DFT results

Q: What does r2SCAN give for tetragonal LaScPd2 [P4/mmm]?
A: The average volume of lanthanum atoms by Bader partitioning is 22.2 Å^3, the average volume of scandium atoms by Bader partitioning is 11.0 Å^3 and the average volume of palladium atoms by Bader partitioning is 25.3 Å^3.